Computed values

Ta3W2Mo3 intermetallic (Immm); DFT-r2SCAN; reflectance at 450 nm 53 %; reflectance at 550 nm 55 %; reflectance at 633 nm 59 %; reflectance at 650 nm 60 %
Na2TlCeI6 (sodium thallium cerium iodide) (R3); DFT-HSE06; theoretical direct gap E_g^dir 3.88 eV
ErNiB4 (erbium nickel boride) (I4/mmm); DFT-r2SCAN; interband ε_2 at 0.5 eV 46; interband ε_2 at 0.75 eV 40; interband ε_2 at 1 eV 23; interband ε_2 at 1.25 eV 21; interband ε_2 at 1.5 eV 21; interband ε_2 at 2 eV 17
Y4ZnS2 (yttrium zinc sulfide) (Cmcm); DFT-r2SCAN; volume 24.2 Å3/atom
RhSi4As4 (P1); DFT-r2SCAN; elastic modulus c45 6.6 GPa; elastic modulus c46 8.9 GPa; elastic modulus c56 -1.1 GPa
BaAg2BiP (barium silver bismuth phosphide) (P4/nmm); r2SCAN+rVV10; elastic modulus c11 89.8 GPa; elastic modulus c12 52.6 GPa; elastic modulus c13 47.4 GPa; elastic modulus c33 93.0 GPa; elastic modulus c44 30.4 GPa; elastic modulus c66 30.0 GPa
Ca2SeCl2 (R-3m); r2SCAN+rVV10 shifted to the HSE06 gap; direct absorption onset at α = 1 μm⁻¹ 4.99 eV; theoretical energy difference ΔE (absorption onset minus band gap) 0.65 eV; direct absorption onset at α = 10 μm⁻¹ 5.03 eV; α at 589 nm (direct transitions only) 0.00 per μm; ideal solar conversion efficiency of a 0.5 micron thick PV cell without phonon-assisted absorption 0.0 %
ZnZr8N4 (I4/m); DFT-r2SCAN; ΔH_f -1.25 eV per atom